We ran PBEsol+Gutzwiller on cubic CoPt2Se4 (space group Fd-3m) and found that its mass enhancement by the Gutzwiller approximation is 1.21, its electronic heat capacity coefficient γ by the Gutzwiller approximation, per formula unit is 12.1 mJ/(mol K²) and its root-mean-square local moment along one axis by the Gutzwiller approximation, on the most magnetic site is 1.47 μB.